1. Pb2NbTaO6 (P4/mmm), at 12 GPa: PBEsol D(E) averaged from about 0.2 eV below to about 0.2 eV above EF 0.392 states/eV per atom
2. palladium sulfide (Pd2S3) (R-3m, No. 166), at 4.5 GPa: r2SCAN+D3(BJ) D(E) averaged from about 0.2 eV below to about 0.2 eV above EF 0.271 states/eV per atom
3. V-Cu compound VCu5 (Cmmm, No. 65): PBEsol D(E) averaged from about 0.2 eV below to about 0.2 eV above EF 0.714 states/eV per atom, near-EF spin polarization 26.03 %, maximum site-projected spin moment 1.573 μ_B
4. RuCo3Ag (R3m): r²SCAN D(E) averaged from about 0.2 eV below to about 0.2 eV above EF 0.774 states/eV per atom, near-EF spin polarization -34.03 %, maximum site-projected spin moment 2.024 μ_B
5. Y-Hf-Au compound Y4HfAu5 (P4/mmm, No. 123), on the lattice of Y4HfRh5: TASK D(E) averaged from about 0.2 eV below to about 0.2 eV above EF 0.612 states/eV per atom
6. Pb2SiGe2 (R3m, No. 160), on the lattice of Sn2SiGe2: PBEsol D(E) averaged from about 0.2 eV below to about 0.2 eV above EF 0.243 states/eV per atom
7. Fe6O (P-31m): LDA D(E) averaged from about 0.2 eV below to about 0.2 eV above EF 1.137 states/eV per atom, near-EF spin polarization -48.61 %, maximum site-projected spin moment 2.660 μ_B
8. Pt2NbSSe5 (Cm, No. 8): r2SCAN+D3(BJ) D(E) averaged from about 0.2 eV below to about 0.2 eV above EF 0.419 states/eV per atom
9. ZrPd3 (Pm-3m): PBEsol D(E) averaged from about 0.2 eV below to about 0.2 eV above EF 0.402 states/eV per atom, ⟨vF⟩ 2.582 10⁵ m/s, Hill shear modulus 90.14 GPa, Hill-averaged Young's modulus 234.7 GPa, elastic modulus C11 291.4 GPa, elastic modulus C12 150.2 GPa
10. CsCl-type RuV, at 16 GPa: HSE06 D(E) averaged from about 0.2 eV below to about 0.2 eV above EF 1.109 states/eV per atom, ⟨vF⟩ 4.211 10⁵ m/s
11. magnesium titanium nitride (MgTiN2) (I4_1/amd, No. 141): TM D(E) averaged from about 0.2 eV below to about 0.2 eV above EF 0.020 states/eV per atom
12. Au-Cu-Sn compound AuCu5Sn2 (Pmm2, No. 25): PBEsol D(E) averaged from about 0.2 eV below to about 0.2 eV above EF 0.265 states/eV per atom